Simulation summary

tetragonal MgBeSe$_{2}$ (space group P$\bar{4}$m2, #115)
functional: r2SCAN meta-GGA
remark: doubtful: the cell and its end members may not have kept one structure
energy of mixing from MgSe and BeSe in the F-43m structure: 75.13 meV/atom